First-principles data

crystal	case	method	remark	result
gas-phase ligand exchange Ti(CH3)2CpCl + Al(CH3)3 → Ti(CH3)3Cp + Al(CH3)2Cl	-	PW6B95-D3(BJ)//ωB97X-D3(BJ)	not checked against measurements; the saddle lies below the separated products	enthalpy of the singlet transition state relative to the separated reactants at 298 K -37.2 kJ mol⁻¹
gas-phase formation of SiHBrCl2 and H2 from SiH2Cl2 and HBr by protonolysis	-	CCSD(T)//ωB97X-D3(BJ)	the same calculation in ωB97M-V missed its lab check on activation energies; its basis overbinds saddles with such heavy atoms, so the barrier is probably too low	enthalpy of the singlet transition state relative to the separated reactants at 298 K 159.4 kJ mol⁻¹
vapor-phase oxidative addition (OA) step RhH(CO)3 + CH3CH2I → RhH(C2H5)I(CO)3	-	PBE0-D3(BJ)//ωB97X-D3(BJ)	the same calculation in ωB97M-V missed its lab check on activation energies; backside and radical paths weren't searched	enthalpy of the singlet transition state relative to the separated reactants at 298 K 107.6 kJ mol⁻¹
oxidative addition (OA) reaction between gaseous Ru(dmbd)(CO)2 and H2S that produces gaseous RuH(dmbd)(SH)(CO)2	dmbd: 2,3-dimethylbutadiene	r2SCAN-D4//ωB97X-D3(BJ)	the same calculation in ωB97M-V missed its lab check on activation energies	enthalpy of the singlet transition state relative to the separated reactants at 298 K -41.6 kJ mol⁻¹
gas-phase protolysis YCp3 + HCl → YCp2Cl + CpH	-	ωB97M-V//ωB97X-D3(BJ)	this method missed its lab check on activation energies	enthalpy of the singlet transition state relative to the separated reactants at 298 K -5.3 kJ mol⁻¹
gas-phase oxidative addition Rh(hfac)(CO)2 + CH4 → RhH(hfac)(CH3)(CO)2	hfac: hexafluoroacetylacetonate	PW6B95-D3(BJ)//ωB97X-D3(BJ)	the same calculation in ωB97M-V missed its lab check on activation energies	enthalpy of the singlet transition state relative to the separated reactants at 298 K 167.3 kJ mol⁻¹
gas-phase oxidative addition Ru(Me-amd)2(CO) + N2H4 → Ru(Me-amd)2(NH2)2(CO)	Me-amd: N,N'-dimethylacetamidinate	r2SCAN-D4//ωB97X-D3(BJ)	the same calculation in ωB97M-V missed its lab check on activation energies; spin-contaminated	enthalpy of the singlet transition state relative to the separated reactants at 298 K 103.9 kJ mol⁻¹
gas-phase insertion MoCp2Cl2 + SiF2 → Mo(SiClF2)Cp2Cl	-	ωB97M-V//ωB97X-D3(BJ)	this method missed its lab check on activation energies; spin-contaminated	enthalpy of the singlet transition state relative to the separated reactants at 298 K 37.2 kJ mol⁻¹
gas-phase formation of Hf(OOH)I3 and HI from HfI4 and H2O2 by protonolysis	-	CCSD(T)//ωB97X-D3(BJ)	the same calculation in ωB97M-V missed its lab check on activation energies; its basis overbinds saddles with such heavy atoms, so the barrier is probably too low	enthalpy of the singlet transition state relative to the separated reactants at 298 K -4.3 kJ mol⁻¹
the gas-phase ligand exchange SiHF3 + SiH4 → SiH2F2 + SiH3F	-	PW6B95-D3(BJ)//ωB97X-D3(BJ)	not checked against measurements	enthalpy of the singlet transition state relative to the separated reactants at 298 K 165.9 kJ mol⁻¹
vapor-phase conversion of SiH2ClCH2CH3 and Zn(C2H5)2 into SiH2(CH2CH3)2 and Zn(C2H5)Cl by exchange of ligands	-	ωB97M-V//ωB97X-D3(BJ)	not checked against measurements	enthalpy of the singlet transition state relative to the separated reactants at 298 K 91.1 kJ mol⁻¹
gas-phase formation of AlH2(CH3) and CH4 from AlH(CH3)2 and H2 by protonolysis	-	r2SCAN-D4//ωB97X-D3(BJ)	the same calculation in ωB97M-V missed its lab check on activation energies	enthalpy of the singlet transition state relative to the separated reactants at 298 K 89.3 kJ mol⁻¹
the gas-phase reaction MoOF4 + Si(OCH3)(OSiH3)3 → Mo(OSi(OSiH3)3)(CH3O)F4	second reactant: a molecular model of a methoxy group; surface modeled: silica	r2SCAN-D4//ωB97X-D3(BJ) (ωB97X-V for some structures)	not checked against measurements	enthalpy of the singlet transition state relative to the separated reactants at 298 K 32.2 kJ mol⁻¹
the gas-phase protolysis Sn(CH3O)2(CH3)2 + CH3OH → Sn(CH3O)3(CH3) + CH4	-	PW6B95-D3(BJ)//ωB97X-D3(BJ)	the same calculation in ωB97M-V missed its lab check on activation energies	enthalpy of the singlet transition state relative to the separated reactants at 298 K 118.1 kJ mol⁻¹
gas-phase reaction Al(CH3CH(CH3)O)(CH3)2 + SiCl(OSiH3)3 → Al(CH3CH(CH3)O)(CH3)Cl + Si(CH3)(OSiH3)3	second reactant: a molecular model of a chloride; surface modeled: silica	PW6B95-D3(BJ)//ωB97X-D3(BJ)	not checked against measurements; another of the model's groups binds in the highest saddle, which may lie too low	enthalpy of the singlet transition state relative to the separated reactants at 298 K 28.6 kJ mol⁻¹
the gas-phase protolysis Pt(MeCp)(CH3)(NH2)2 + NH3 → Pt(MeCp)(NH2)3 + CH4	-	PW6B95-D3(BJ)//ωB97X-D3(BJ)	the same calculation in ωB97M-V missed its lab check on activation energies	enthalpy of the singlet transition state relative to the separated reactants at 298 K 200.1 kJ mol⁻¹
the gas-phase protolysis WO(CH3O)F3 + CH3OH → WO(CH3O)2F2 + HF	-	ωB97M-V//ωB97X-D3(BJ)	this method missed its lab check on activation energies; the saddle lies below the separated products	enthalpy of the singlet transition state relative to the separated reactants at 298 K -12.4 kJ mol⁻¹
the gas-phase protolysis Sn(NH2)Cl3 + NH3 → Sn(NH2)2Cl2 + HCl	-	ωB97M-V//ωB97X-D3(BJ)	this method missed its lab check on activation energies; the saddle lies below the separated products	enthalpy of the singlet transition state relative to the separated reactants at 298 K 40.8 kJ mol⁻¹
the gas-phase abstraction Al(C2H5)3 + CF3 → Al(C2H4)(C2H5)2 + CHF3	-	PBE0-D3(BJ)//ωB97X-D3(BJ)	the same calculation in ωB97M-V missed its lab check on activation energies	ΔH‡ (298 K, doublet path, vs. separated reactants) 4.5 kJ mol⁻¹
AlH(CH3)2 + (CH3)3CNH2 → Al((CH3)3CNH)(CH3)2 + H2 (protonolysis, gas phase)	-	CCSD(T)//ωB97X-D3(BJ)	the same calculation in ωB97M-V missed its lab check on activation energies	enthalpy of the singlet transition state relative to the separated reactants at 298 K 1.9 kJ mol⁻¹
gas-phase abstraction WH2Cp2 + Br → WHCp2 + HBr	-	r2SCAN-D4//ωB97X-D3(BJ)	the same calculation in ωB97M-V missed its lab check on activation energies; the saddle lies below the separated products; strong spin-orbit coupling is left out	ΔH‡ (298 K, doublet path, vs. separated reactants) -110.7 kJ mol⁻¹
the gas-phase silylation SiH2I2 + SiH2Cl2 → SiH2ISiHCl2 + HI	-	r2SCAN-D4//ωB97X-D3(BJ)	not checked against measurements	enthalpy of the singlet transition state relative to the separated reactants at 298 K 187.7 kJ mol⁻¹
gas-phase reaction Ni(CH2CHCH2)Cp + SiCl4 → NiCpCl + SiCl3CH2CHCH2	-	r2SCAN-D4//ωB97X-D3(BJ)	not checked against measurements; part of the path wasn't followed, so the barrier may be higher	enthalpy of the singlet transition state relative to the separated reactants at 298 K 124.9 kJ mol⁻¹
gas-phase abstraction Ti(CH3CH(CH3)O)4 + H → Ti(CH3CH(CH3)O)3(CH3C(CH3)O) + H2	-	ωB97M-V//ωB97X-D3(BJ)	this method missed its lab check on activation energies	ΔH‡ (298 K, doublet path, vs. separated reactants) 9.0 kJ mol⁻¹
gas-phase protolysis TaH3Cp2 + N2H4 → TaH2(NH2NH)Cp2 + H2	-	PBE0-D3(BJ)//ωB97X-D3(BJ)	the same calculation in ωB97M-V missed its lab check on activation energies; part of the path wasn't followed, so the barrier may be higher	enthalpy of the singlet transition state relative to the separated reactants at 298 K 183.8 kJ mol⁻¹
gas-phase reaction V(N(CH3)2)4 + CH3 → V(CH3NCH2)(N(CH3)2)3 + CH4	-	PBE0-D3(BJ)//ωB97X-D3(BJ)	the same calculation in ωB97M-V missed its lab check on activation energies	enthalpy of activation at 298 K (triplet pathway, from separated reactants) 11.8 kJ mol⁻¹
RhF6 + HN(CH3)2 → Rh(N(CH3)2)F5 + HF (protonolysis, gas phase)	-	PBE0-D3(BJ)//ωB97X-D3(BJ)	the same calculation in ωB97M-V missed its lab check on activation energies; spin-contaminated	ΔH‡ (298 K, doublet path, vs. separated reactants) -103.6 kJ mol⁻¹
gas-phase reaction Si(CH3)3(N(CH3)2) + CH3CH2OH → Si(CH3)3(OCH2CH3) + HN(CH3)2	-	PBE0-D3(BJ)//ωB97X-D3(BJ)	the same calculation in ωB97M-V missed its lab check on activation energies	enthalpy of the singlet transition state relative to the separated reactants at 298 K 70.0 kJ mol⁻¹
the gas-phase ligand exchange Ta(CH3)3Cl2 + SiH3N(CH3)2 → Ta(N(CH3)2)(CH3)3Cl + SiH3Cl	-	r2SCAN-D4//ωB97X-D3(BJ)	not checked against measurements	enthalpy of the singlet transition state relative to the separated reactants at 298 K 72.7 kJ mol⁻¹
gas-phase formation of NbF2I3 and HF from NbF3I2 and HI by protonolysis	-	PW6B95-D3(BJ)//ωB97X-D3(BJ)	the same calculation in ωB97M-V missed its lab check on activation energies	enthalpy of the singlet transition state relative to the separated reactants at 298 K 32.3 kJ mol⁻¹
the gas-phase protolysis BBr2NH2 + NH3 → BBr(NH2)2 + HBr	-	r2SCAN-D4//ωB97X-D3(BJ)	the same calculation in ωB97M-V missed its lab check on activation energies	enthalpy of the singlet transition state relative to the separated reactants at 298 K 3.5 kJ mol⁻¹
the gas-phase protolysis MoH(CH3O)Cp2 + CH3OH → Mo(CH3O)2Cp2 + H2	-	PW6B95-D3(BJ)//ωB97X-D3(BJ)	the same calculation in ωB97M-V missed its lab check on activation energies	enthalpy of the singlet transition state relative to the separated reactants at 298 K 202.6 kJ mol⁻¹